{"formula": "ordered ZnIn0.5Al1.5O4", "sg": "Cm, No. 8", "xc": "PW91", "remark": "doubtful", "orientationally averaged effective hole mass (harmonic average) [m_0]": 2.127}